Calculated properties

one F atom replacing one O atom in a-In₂O₃, at an O site originally bonded to In at 2.09 Å, In at 2.10 Å, In at 2.17 Å / HSE06 (relaxed in HSE06) (remark: a learned potential made the glass; not checked against measurements; one site in one model) / Fermi level, counted upwards from the conduction band minimum, at which the ion takes two electrons and parts into a neutral O vacancy and a distant ion (charge +1) 1.26 eV
α-cristobalite SiO2(101) with 4.9 single silanols per nm², band of the antisymmetric Si-C stretch of CH3 bonded to Si (mixed with the rock of CH3 bonded to Si; skeletal bend at Si bonded to two C, N and O; one mode per cell) at the reacting site after the step O-H* + SiMe3(NC4H8) → O-SiMe2(NC4H8)* + CH4, 1.6 nm² cell / DFT-PBEsol (remark: such values missed their lab check in r2SCAN+rVV10; the product may have lower forms) / band position (harmonic approximation) 790 cm⁻¹